{"compound": "rhombohedral GaInNSb", "space_group": "R3m", "method": "r²SCAN+rVV10", "calculated VBM–CBM gap [eV]": 0.00}
{"compound": "tetragonal Mg₂SnSiAs₄", "space_group": "I-4", "system": "(110) in-plane biaxial strain of -1%", "method": "hybrid DFT (HSE06)", "calculated VBM–CBM gap [eV]": 1.90}